[LDA] InAl₂Sb₃ [Imm2, orthorhombic], [010], [100] shear strain component = +1.5%: energy relative to the unstrained cell = 0.420 meV/atom, shear stress = 0.299 GPa
[GFN1-xTB (tight binding)] 3R graphite (carbon), -1.5% uniaxial strain parallel to [112̄0]: energy relative to the unstrained cell = 6.603 meV/atom, uniaxial stress, positive in tension = -16.63 GPa
[r2SCAN] Sn₂Si₅C [I4̄, tetragonal], +3.6% biaxial strain parallel to (001), zero out-of-plane strain: energy relative to the unstrained cell = 32.17 meV/atom, mean in-plane stress, positive in tension = 6.710 GPa
[PBEsol] TiRh [P4/mmm, tetragonal], -3% uniaxial strain parallel to [001] (remark: doubtful): energy relative to the unstrained cell = 4.214 meV/atom
[PET-OMAD-S+D3(BJ) (machine-learned potential)] InBr [Cmcm], -4.5% biaxial strain in the (010) plane: energy relative to the unstrained cell = 18.35 meV/atom, mean in-plane stress, positive in tension = -2.169 GPa
[PET-OMat-S (machine-learned potential)] TiCo6Ge6 [P6/mmm], -2.25% uniaxial strain along [0001]: energy relative to the unstrained cell = 7.430 meV/atom, uniaxial stress, positive in tension = -8.060 GPa
[PET-MAD-S 1.6 (machine-learned potential)] Y₄Ag₃Zn [P4/mmm, tetragonal], +2% (001) biaxial strain: energy relative to the unstrained cell = 5.476 meV/atom, mean in-plane stress, positive in tension = 1.822 GPa
[rVV10] molybdenum diselenide [C2/m, monoclinic], +0.75% (100) biaxial strain: energy relative to the unstrained cell = 1.104 meV/atom, mean in-plane stress, positive in tension = 1.140 GPa
[PET-OMat-S (machine-learned potential)] WRu₃CoSi₅ [P4mm, tetragonal], +2.4% (001) biaxial strain: energy relative to the unstrained cell = 17.92 meV/atom, mean in-plane stress, positive in tension = 9.258 GPa
[SevenNet-0 (machine-learned potential)] LaSc3Co4Ge2Si2 [I4mm], -3% biaxial strain in the (001) plane, other dimensions held: energy relative to the unstrained cell = 16.73 meV/atom, mean in-plane stress, positive in tension = -5.506 GPa
[PET-OMat-S (machine-learned potential)] AlB2-type ZrB2 [P6/mmm], -1% uniaxial strain along [1-100]: energy relative to the unstrained cell = 1.695 meV/atom, uniaxial stress, positive in tension = -5.229 GPa
[HSE06] Ti3Al [P63/mmc], -2.4% biaxial strain in the (10-10) plane: energy relative to the unstrained cell = 13.73 meV/atom, mean in-plane stress, positive in tension = -6.130 GPa
[SevenNet-0 (machine-learned potential)] Mg₃SnSi₂O₈ [C2/m, monoclinic], -2% (100) biaxial strain: energy relative to the unstrained cell = 5.030 meV/atom, mean in-plane stress, positive in tension = -3.173 GPa
[TM] B-tantalum pentoxide, uniaxial ε_[100] = +2.25%, ε⊥ = 0: energy relative to the unstrained cell = 5.173 meV/atom, uniaxial stress, positive in tension = 6.591 GPa
[MACE-MPA-0 (machine-learned potential)] CuCo₅ [Cmmm, orthorhombic], +1.5% (100) biaxial strain: energy relative to the unstrained cell = 3.432 meV/atom, mean in-plane stress, positive in tension = 3.152 GPa
[r2SCAN] chalcopyrite ZnSiAs2 [I-42d], -1.2% biaxial strain in the (110) plane: energy relative to the unstrained cell = 3.401 meV/atom, mean in-plane stress, positive in tension = -2.071 GPa
[SevenNet-l3i5 (machine-learned potential)] 6H-zinc sulfide [P6₃mc, hexagonal], +1.5% uniaxial strain parallel to [112̄0]: energy relative to the unstrained cell = 1.130 meV/atom, uniaxial stress, positive in tension = 1.192 GPa
[PET-MAD-S 1.6 (machine-learned potential)] Mg6Si2NF [Fm-3m], +0.8% biaxial strain in the (111) plane: energy relative to the unstrained cell = 0.934 meV/atom, mean in-plane stress, positive in tension = 1.213 GPa
[SevenNet-0 (machine-learned potential)] scandium tantalate [Cmmm, orthorhombic], +1% uniaxial strain parallel to [010]: energy relative to the unstrained cell = 0.825 meV/atom, uniaxial stress, positive in tension = 2.121 GPa
[r2SCAN] ordered Hf₀.₂₅Ti₀.₇₅Se₂ [C2/m, monoclinic], +1.5% biaxial strain parallel to (001), zero out-of-plane strain: energy relative to the unstrained cell = 3.442 meV/atom, mean in-plane stress, positive in tension = 1.801 GPa
[PBEsol] CdPb₄S₅ [I4/mmm, tetragonal], -2% uniaxial strain parallel to [100]: energy relative to the unstrained cell = 2.035 meV/atom, uniaxial stress, positive in tension = -1.270 GPa
[MACE-MPA-0+D3(BJ) (machine-learned potential)] Na₂MnSiSe₄ [P4̄, tetragonal], -0.5% (100) biaxial strain (remark: doubtful: the cells may differ in a second way, such as a distortion that only some of them made, so their differences needn't come from the stated change): energy relative to the unstrained cell = -8.247 meV/atom, mean in-plane stress, positive in tension = 0.084 GPa
[PET-OMat-S (machine-learned potential)] In2Zr2Se3S3 [Pm], +3% biaxial strain in the (001) plane: energy relative to the unstrained cell = 7.320 meV/atom, mean in-plane stress, positive in tension = 1.374 GPa
[MACE-MPA-0 (machine-learned potential)] ordered Ge₀.₅Si₀.₅O₂ [P4̄2₁m, tetragonal], +1.6% biaxial strain parallel to (100), zero out-of-plane strain: energy relative to the unstrained cell = 8.723 meV/atom, mean in-plane stress, positive in tension = 9.545 GPa
[PBEsol] La₃CuSnSe₇ [P6₃, hexagonal], -1% (0001) biaxial strain: energy relative to the unstrained cell = 1.388 meV/atom, mean in-plane stress, positive in tension = -0.833 GPa
[r2SCAN] Cu2InGa4 [C2/m], -3% biaxial strain in the (100) plane (remark: doubtful): energy relative to the unstrained cell = 11.88 meV/atom
[HSE06] χ-WCo₃, +2.4% (0001) biaxial strain (remark: doubtful): energy relative to the unstrained cell = 15.93 meV/atom, mean in-plane stress, positive in tension = 3.300 GPa
[CHGNet 0.3.0 (machine-learned potential)] V₃GeN [Cmcm, orthorhombic], +1.2% (001) biaxial strain: energy relative to the unstrained cell = 1.157 meV/atom, mean in-plane stress, positive in tension = 1.182 GPa
[r2SCAN-L] cubic titanium disulfide [Fd3̄m, cubic], -1.6% uniaxial strain parallel to [001]: energy relative to the unstrained cell = 1.096 meV/atom, uniaxial stress, positive in tension = -0.968 GPa
[HSE06+D3(BJ)] laitakarite (Bi4Se3) [R-3m], +2% biaxial strain in the (10-10) plane: energy relative to the unstrained cell = 5.014 meV/atom, mean in-plane stress, positive in tension = 1.195 GPa
[CHGNet 0.3.0 (machine-learned potential)] rhombohedral perovskite lanthanum aluminate, [11̄00], [112̄0] shear strain component = +3.6%: energy relative to the unstrained cell = 3.576 meV/atom, shear stress = 3.111 GPa
[LDA] SnGeSeTe [R3m, rhombohedral], +3% uniaxial strain parallel to [0001]: energy relative to the unstrained cell = 2.821 meV/atom, uniaxial stress, positive in tension = 1.125 GPa